VNb₃O₈ (C222) by DFT (PBEsol) -> electronic DOS in a window of about ±0.4 eV centered on the Fermi energy 0.314 states/eV per atom